an O dangling bond (backed by one Si) near the interface of SiO2 on Si0.5Ge0.5(001) strained to Si (d$_{int}$ = 5.5 Å (in a-SiO$_{2}$, from interface #1)) was studied in TASK (remark: one site in one model; shallow levels aren't counted; a metastable neutral radical may be missing), where its defect charge q stable over the whole Si$_{0.5}$Ge$_{0.5}$ bandgap equals -1 e.